According to MACE-MPA-0 (machine-learned potential), Ge3Si (#156) ((0001) biaxial strain, ε = +1.2%) has a strain energy of 3.448 meV per atom and an average in-plane stress (σ_xx + σ_yy)/2 (tensile > 0) of 1.990 GPa.
At the DFT (PBE) level, Pb4S2SeTe (#10) ((001) biaxial strain, ε = -0.5%) shows a strain energy of 0.373 meV per atom and an average in-plane stress (σ_xx + σ_yy)/2 (tensile > 0) of -0.367 GPa.
According to DFT (PBE), Zn3Si2GeN6 (#157) (+1.6% strain along [11-20], no Poisson relaxation) has a strain energy of 2.223 meV per atom and an axial stress under uniaxial loading (tensile positive) of 4.202 GPa.
At the WC level, TaNbW2S4Se4 (P-6m2) (+1.6% biaxial strain in the (0001) plane, other dimensions held) (remark: doubtful: it includes the strain energy of another functional's geometry) shows a strain energy of 3.679 meV per atom.
According to DFT (PBE), PbSnO2 (R3m) (+3% biaxial strain in the (0001) plane) has a strain energy of 7.835 meV per atom and an average in-plane stress (σ_xx + σ_yy)/2 (tensile > 0) of 1.987 GPa.
According to PET-OMAD-S (machine-learned potential), Ga3AlN4 (#6) ((001) biaxial strain, ε = -2.25%) has a strain energy of 13.45 meV per atom and an average in-plane stress (σ_xx + σ_yy)/2 (tensile > 0) of -8.738 GPa.
According to DFT (PBEsol), Cs2HgCl4 (#4) ((010) biaxial strain, ε = +1.6%) has a strain energy of 0.794 meV per atom and an average in-plane stress (σ_xx + σ_yy)/2 (tensile > 0) of 0.276 GPa.
At the MEAM (force field) level, MnFeCo3Ni3 (#166) (+1.5% (0001) biaxial strain, out-of-plane dimension fixed) shows a strain energy of 6.792 meV per atom and an average in-plane stress (σ_xx + σ_yy)/2 (tensile > 0) of 6.205 GPa.
At the DFT (PBEsol) level, LiBaGaP2 (#119) (-1% strain applied along the [001] axis) shows a strain energy of 0.556 meV per atom and an axial stress under uniaxial loading (tensile positive) of -0.818 GPa.
At the PBE+D3(BJ) level, CdI2-type HfS2 ((0001) biaxial strain, ε = +1.5%) shows a strain energy of 4.799 meV per atom and an average in-plane stress (σ_xx + σ_yy)/2 (tensile > 0) of 2.425 GPa.
At the PBE+D3 level, CdHgSe2 (P3m1) (-3% biaxial strain in the (11-20) plane) shows a strain energy of 7.687 meV per atom and an average in-plane stress (σ_xx + σ_yy)/2 (tensile > 0) of -1.267 GPa.
At the GFN1-xTB (tight binding) level, a sheet of TiSe2 (+1% biaxial strain in its plane) shows a strain energy of 0.768 meV per atom and an average in-plane stress (tensile positive) of 0.392 N/m.